DFT results

compound; space group; system; theory; remark; result
L12 NbIr3; -; Al on the Nb site (Al_Nb), sublattice concentration 1/8; r²SCAN; -; DOS near E_F (about ±0.4 eV) 0.442 states/eV per atom
Sc3Cu2Ga9; Immm; -; HSE; -; DOS near E_F (about ±0.4 eV) 0.282 states/eV per atom
TaRu5Al4; P-1; -; mBEEF; -; DOS near E_F (about ±0.4 eV) 0.564 states/eV per atom
EuCoGe3; I4mm; Pb substituting for Ge (6-fold site), 1 in 15; GGA-PBEsol; -; "DOS near E_F (about ±0.4 eV) 1.435 states/eV per atom; spin polarisation in the vicinity of the Fermi level 72.62 %; net spin magnetization integrated over the cell 33.53 μB; highest spin magnetic moment among all atomic sites 6.672 μB"
Ba2Mg2Ga; P-1; -; optB88-vdW; -; DOS near E_F (about ±0.4 eV) 0.675 states/eV per atom
MgZr6N; P-1; -; r2SCAN+SOC; -; DOS near E_F (about ±0.4 eV) 0.878 states/eV per atom
Yb3Cu4Si4; C2/m; neutral Yb-on-Cu antisite defect (Yb_Cu), periodic cell with 33 atoms; HSE; -; DOS near E_F (about ±0.4 eV) 0.445 states/eV per atom
TiRuP; P31m; As on the P site (As_P) (next to 6 Ru and 3 Ti), sublattice concentration 1/9; MS0; -; DOS near E_F (about ±0.4 eV) 0.555 states/eV per atom
Sr2Cu2Zn; C2/m; Au on the Cu site (Au_Cu), sublattice concentration 1/14; HSE; -; DOS near E_F (about ±0.4 eV) 0.458 states/eV per atom
WMoPtAl9; P312; neutral Al vacancy (site 3 of 4), 36-atom cell; WC; -; DOS near E_F (about ±0.4 eV) 0.470 states/eV per atom
SrPd4Ag; F-43m; Ca on the Sr site (Ca_Sr), sublattice concentration 1/4; LDA; -; DOS near E_F (about ±0.4 eV) 0.616 states/eV per atom
Ti3VC2P2; P3m1; -; r²SCAN; -; DOS near E_F (about ±0.4 eV) 0.436 states/eV per atom
Sc2ZrZn; P4/mmm; neutral Sc-on-Zr antisite defect (Sc_Zr), periodic cell with 32 atoms; LDA (VWN); -; DOS near E_F (about ±0.4 eV) 1.120 states/eV per atom
Mg3PtGa3Ge2; P-62m; As substituting for Ge, 16.7% As; GGA-PBEsol; doubtful; DOS near E_F (about ±0.4 eV) 0.207 states/eV per atom
MgSc4Ir2Cu; R-3m; neutral Sc-site vacancy (V_Sc) (next to 1 Cu, 4 Ir, 3 Mg and 6 Sc), periodic cell with 32 atoms; EV93; -; DOS near E_F (about ±0.4 eV) 0.687 states/eV per atom
HfPt2SSe5; P3m1; Te substituting for Se (site 5 of 5), 1 in 20; rVV10; -; DOS near E_F (about ±0.4 eV) 0.179 states/eV per atom